First-principles data

## CuCr(PO4)2 (space group P21/m)
r2SCAN+U results
mean on site force constant (Cu): 228 N/m
mean on site force constant (Cr): 344 N/m
mean on site force constant (P): 883 N/m
mean on site force constant (O): 334 N/m